Computed values

| Formula | Symmetry | System | Theory | Remark | Result |
|---|---|---|---|---|---|
| α-cristobalite SiO2(101) with 4.9 single silanols per nm² | - | intact adsorbed Ti(OEt)4, coverage 0.61 per nm² | r2SCAN on r2SCAN+rVV10 geometries | - | ΔE_vac relative to the adsorbate-free surface -0.25 eV |
| amorphous In-Ga-Zn-O (In:Ga:Zn = 2:1:1) | - | O atom (bonded to 1 In, 1 Ga and 1 Zn; to 2 In, 1 Ga and 1 Zn without the defect; 3.18 Å from the defect) at an O vacancy holding one H (charge +1; as H on metal; the missing O was bonded to 3 In and 1 Zn; nearest metals Zn at 1.9 Å, In at 2.2 Å, In at 2.4 Å, In at 2.6 Å and In at 3.5 Å) | LAK on r2SCAN geometries | such values missed their lab check; a learned potential made the glass | ¹⁷O NMR quadrupolar coupling parameter C_Q 3.91 MHz |
| three-coordinated Si bonded to one Ge, one O and one Si near the interface of HfO2/SiO2 on Si0.75Ge0.25(001) biaxially strained to Si | - | 0.6 Å into the Si0.75Ge0.25 from interface 1, the upper (001) face of Si0.75Ge0.25 against SiO2, total charge 0, reaction: Si• + HF → Si-F + H | r2SCAN + harmonic transition-state theory | one path at one site in one model; the released atom ends up bonded, not free; the reactants have a lower arrangement; only H's modes are counted, with one too many at the saddle; no tunnelling; not checked against measurements | kf,H/kf,D at 125 °C 2.7; kf,H/kf,D at 400 °C 1.7 |
| cubic Si | Fd-3m | Lomer edge dislocation with an Ru interstitial, Burgers vector 1/2⟨110⟩, line along ⟨110⟩, glide plane (001), core structure: 5/7 ring, one defect per 15.4 Å of line | r2SCAN meta-GGA | this method missed its lab check; the crystal between the cell's cores is strongly sheared | binding energy to the dislocation (positive = attractive) at a Fermi level 0.21 eV above the VBM 0.43 eV; binding energy to the dislocation (positive = attractive) at a Fermi level 0.54 eV above the VBM 0.65 eV |
| an isolated pair of neutral Mg and Zn atoms | - | lowest electronic state found, relative to the separate atoms | scalar-relativistic r2SCAN | not checked against measurements | interaction energy at a separation of 0.5 Å 716.5 eV; interaction energy at a separation of 0.6 Å 415.9 eV; interaction energy at a separation of 0.7 Å 254.2 eV; interaction energy at a separation of 0.8 Å 153.2 eV; interaction energy at a separation of 0.9 Å 92.96 eV; interaction energy at a separation of 1 Å 58.26 eV |
| the gas-phase ligand exchange Ti(CH3)Cl3 + Si2H6 → TiH(CH3)Cl2 + SiH3SiH2Cl | - | - | transition-state theory with Eckart tunneling on r2SCAN-D4//ωB97X-D3(BJ) | not checked against measurements | log10 of the bimolecular rate constant in cm³/(molecule·s) at 100 °C (high-pressure limit) -30.3; log10 of the bimolecular rate constant in cm³/(molecule·s) at 200 °C (high-pressure limit) -27.0; log10 of the bimolecular rate constant in cm³/(molecule·s) at 300 °C (high-pressure limit) -24.8; log10 of the bimolecular rate constant in cm³/(molecule·s) at 400 °C (high-pressure limit) -23.3 |
| electron-induced dipolar dissociation of gaseous Mo(O2CH)2 into Mo(O2CH)⁺ and O2CH⁻ | - | - | B2GP-PLYP-D3(BJ)//ωB97X-D3(BJ) | not checked against measurements | thermochemical onset at 0 K 8.76 eV |
| *CH3CCHC(CH)O → *CH3CCHC(C)O + *H over Mo(321) | - | - | RPBE//rev-vdW-DF2 | not checked against measurements | ΔE_rxn (species adsorbed separately) -0.81 eV |
| the gas-phase dissociation HfCl3⁺ → HfCl2 + Cl⁺ | - | - | ωB97M-V//ωB97X-D3(BJ) | not checked against measurements | energy change on dissociation at 0 K 10.25 eV |
| monoclinic (P21/c) ZrO2 with Sr on 3.12% of the cation sites and compensating vacancies on 1.56% of the O sites | - | clamped to the polar phase's (001) plane at -3% biaxial strain, in its own lowest orientation, one quasi-random Zr31SrO63 cell | DFT (PBEsol) | not checked against measurements | total energy difference with respect to the Pca2_1 ferroelectric film -26.9 meV per formula unit |
| antiparallel bilayer of Bi2Se3 on InSe in AbbA CbAcB stacking | - | anion positions in capital letters, lowest plane first, strained to remove the lattice mismatch | optB86b-vdW | not checked against measurements | potential step (top vacuum minus bottom vacuum) -2.0 mV; interlayer C-mode frequency (rigid-layer approximation) 14.3 cm⁻¹; rigid-layer LBM frequency 20.9 cm⁻¹ |
| Si-doped InP (F-43m, 3.1×10²⁰ cm⁻³, 1.56% of P sites substituted) | - | neutral dopants in a periodic supercell, lattice constants fixed at the undoped r2SCAN+rVV10 values, without SOC | LAK on r2SCAN geometries | the same calculation in HSE06 missed its lab check; the mass is rough, as the band is strongly mixed | hole conductivity effective mass 0.619 m₀; bare plasma energy 0.826 eV |
| unmodified WO3(001) in the monoclinic phase | - | ordered monolayer of the thiol C10H5F17S (R-SH → RS* + H*, R = 1H,1H,2H,2H-perfluorodecyl, H* on a surface anion), packing density 3.69 molecules/nm², 2 per supercell | rev-vdW-DF2 | this kind of calculation missed its lab check; protons moved, so the layer isn't quite the equation's product | monolayer thickness (top atom of the uncoated surface to top atom of the molecules, excluding H) 13.1 angstrom |
| gas-phase reaction Al(N(CH3)2)2Br → AlH(N(CH3)2)Br + CH3NCH2 | - | - | CCSD(T)//PBE0-D3(BJ) | not checked against measurements | ΔHr(T = 298 K) 164.4 kJ/mol |
| the reaction AlHCl* → AlCl* + H* on Al/Rh-terminated RhAl(110) | - | - | harmonic transition-state theory on rev-vdW-DF2 | this method missed its lab check on barriers | log10(k_rev/s⁻¹) at 300 °C, per site at unit coverages 11.9 |
| Si–O scission in Si(OH)3-OH(aq) by F⁻(aq) | - | 3 extra explicit H2O, [etchant] = 1 M, associative pathway | ωB97M-V/SMD//B3LYP-D4 | this method missed its lab check; the change with temperature is unreliable | overall free-energy barrier ΔG‡ (80 °C, largest climb from the reactants or any earlier minimum) 88.1 kJ/mol; common logarithm of the transition-state theory (TST) rate per bond per second in 1 molar etchant at 80 °C -0.2 |
| surface obtained from bare rutile TiO2(110) by removing 2.6 O per nm² and incorporating 2 Cl for every O lost | - | reaction O(surface) + Cl2(g) → 2 Cl(surface) + 1/2 O2(g), 1.15 nm² surface cell | r2SCAN+rVV10 | not checked against measurements; a rebuilt layer, which a real surface needn't reach; sensitive to the slab's thickness | mean differential reaction energy over the range from zero to this coverage -0.54 eV |
| monoclinic Ga2O3 | - | P_O, charge 0, spin 1/2, on the O site with 3 Ga at a mean 1.91 Å, about Cs symmetry, nucleus: O with 3 Ga at 1.85 to 1.95 Å, 2.83 Å from the atom with the most spin, mean of 2 alike | r2SCAN on HSE06 geometries | this charge is never the stable one | ¹⁷O nuclear quadrupole coupling e²Qq/h 5.10 MHz; integrated spin magnetization in the atom's Voronoi volume 0.061 electrons |
| atomic Cl adsorbed on hydroxylated monoclinic HfO2(001), with 7.6 bridging OH per nm² | - | coverage 0.95 per nm² | r2SCAN+rVV10 | - | Bader charge on the adsorbate (net, positive for electron loss) -0.46 e; vacuum level shift ΔE_vac due to adsorption 0.18 eV; modulus of the adsorbate's Hirshfeld-projected spin magnetic moment 0.37 Bohr magnetons |
| Au single atom on freestanding graphene with a V6 hole (one C6 ring removed) edged by 6 substitutional O atoms | - | at the first-order saddle point of the penetration path | r2SCAN+rVV10 | the saddle is unconfirmed | absolute out-of-plane displacement from the sheet mid-plane 0.00 angstrom; Bader charge on the Au atom 0.04 e; Hirshfeld moment on Au 0.74 Bohr magnetons; total magnetisation 1 Bohr magnetons; shortest Au–O interatomic distance 2.84 angstrom; energy cost of deforming the sheet 0.01 eV |
| shorted capacitor of wurtzite Al0.67Sc0.33N (0001) on Pt(111) and under Al(111) | - | 8 cation planes thick, ordered alloy with zigzag chains of the rarer cation, fcc Pt and fcc Al strained to fit the film, abrupt single-domain model, polarized away from the top interface | HSE06 band edges on the r2SCAN+rVV10 line-up | this method missed its lab check; an electrode reconstructed | n-type SBH (polarization away from the interface) 1.41 eV; electron barrier Φe at the interface with positive bound polarization charge 2.60 eV; hole barrier Φh at the interface with negative bound polarization charge 2.97 eV; hole SBH at the interface on the head side of the polarization vector 1.78 eV |
| product complex of the gas-phase protolysis Cu(iPr-amd) + HCOOH → Cu(HCOO) + HiPr-amd | - | singlet; HiPr-amd: N,N'-diisopropylacetamidine, iPr-amd: N,N'-diisopropylacetamidinate | r2SCAN-D4//ωB97X-D3(BJ) | not checked against measurements | enthalpy relative to the separated reactants at 298 K -257.7 kJ/mol |
| the gas-phase dissociation NiHI → NiI + H | - | - | PBE0-D3(BJ)//ωB97X-D3(BJ) | not checked against measurements | BDE at 0 K 2.17 eV |
| GaCl3 on unpassivated RuAl(110) | - | coverage 1.00 per nm², reacted: split into GaCl (on Ru) and 2 × Cl (on Al and Ru), 2 Ga-Cl bonds opened | vdW-DF2 | - | d_min(Ga_ads-Ru_surf) 2.46 angstrom |